First-principles data

gas-phase dissociative electron attachment e⁻ + GeMe3(NHtBu) → GeMe2(NHtBu) + CH3⁻ by B2GP-PLYP-D3(BJ)//ωB97X-D3(BJ) (remark: not checked against measurements) → reaction threshold energy from thermochemistry at 0 K 3.30 eV
dissociative electron capture by gaseous SnClI₂ to give SnI₂⁻ and atomic chlorine by B2GP-PLYP-D3(BJ)//ωB97X-D3(BJ) (remark: not checked against measurements) → reaction threshold energy from thermochemistry at 0 K 0.17 eV
gas-phase dissociative ionization e⁻ + GaMe → Ga + CH3⁺ + 2 e⁻ by PBE0-D3(BJ)//ωB97X-D3(BJ) (remark: not checked against measurements) → reaction threshold energy from thermochemistry at 0 K 12.60 eV
gas-phase dissociative ionization e⁻ + Al(C5Me5) → Al⁺ + C5Me5 + 2 e⁻ by r2SCAN-D4//ωB97X-D3(BJ) (remark: not checked against measurements) → reaction threshold energy from thermochemistry at 0 K 9.81 eV
dissociative electron attachment to gas-phase CH₃Cl yielding H⁻ and CH₂Cl by CCSD(T)//ωB97X-D3(BJ) (remark: not checked against measurements) → reaction threshold energy from thermochemistry at 0 K 3.49 eV
gas-phase electron-impact dissociative ionization e + SiCl₂(OH₂) → SiCl₂⁺ + H₂O + 2e by r2SCAN-D4//ωB97X-D3(BJ) (remark: not checked against measurements) → reaction threshold energy from thermochemistry at 0 K 9.82 eV
the gas-phase dissociative electron attachment e⁻ + SbHMe2 → SbMe2⁻ + H by ωB97M-V//ωB97X-D3(BJ) (remark: not checked against measurements) → reaction threshold energy from thermochemistry at 0 K 1.95 eV
electron-impact fragmentation of VCl₂ gas into the cation VCl⁺ and the atomic anion Cl⁻ by ωB97M-V//ωB97X-D3(BJ) (remark: not checked against measurements) → reaction threshold energy from thermochemistry at 0 K 8.55 eV
gas-phase reaction e + MoO₂Cl → MoO₂ + Cl⁺ + 2e by ωB97M-V//ωB97X-D3(BJ) (remark: not checked against measurements) → reaction threshold energy from thermochemistry at 0 K 17.52 eV
gas-phase dissociative electron attachment e⁻ + EtSH → C2H5 + SH⁻, parent molecule: ethanethiol by r2SCAN-D4//ωB97X-D3(BJ) (remark: not checked against measurements) → reaction threshold energy from thermochemistry at 0 K 0.67 eV
gas-phase dissociative ionization e⁻ + WO2(OH)(OtBu) → WO(OH)(OtBu) + O⁺ + 2 e⁻ by r2SCAN-D4//ωB97X-D3(BJ) (remark: not checked against measurements) → reaction threshold energy from thermochemistry at 0 K 21.03 eV
gas-phase reaction e + (CF₃)₂CHOH → CF₃CH(O)CF₃ + H⁺ + 2e, parent molecule: hexafluoroisopropanol by B2GP-PLYP-D3(BJ)//ωB97X-D3(BJ) (remark: this method's mean absolute error is over its lab check's limit) → reaction threshold energy from thermochemistry at 0 K 18.17 eV
reaction CaI₂(g) + e⁻ → CaI⁺(g) + I(g) + 2e⁻ by B2GP-PLYP-D3(BJ)//ωB97X-D3(BJ) (remark: not checked against measurements) → reaction threshold energy from thermochemistry at 0 K 9.58 eV
gas-phase dissociative ionization e⁻ + Ag(CNMe) → Ag⁺ + CNMe + 2 e⁻, CNMe: methyl isocyanide by ωB97M-V//ωB97X-D3(BJ) (remark: not checked against measurements) → reaction threshold energy from thermochemistry at 0 K 7.51 eV
gas-phase ion-pair process e⁻ + InF(OH) → InF⁺ + OH⁻ + e⁻ by B2GP-PLYP-D3(BJ)//ωB97X-D3(BJ) (remark: not checked against measurements) → reaction threshold energy from thermochemistry at 0 K 9.75 eV
reaction PdO(OH)(g) + e⁻ → Pd(OH)⁺(g) + O(g) + 2e⁻ by r2SCAN-D4//ωB97X-D3(BJ) (remark: not checked against measurements) → reaction threshold energy from thermochemistry at 0 K 12.24 eV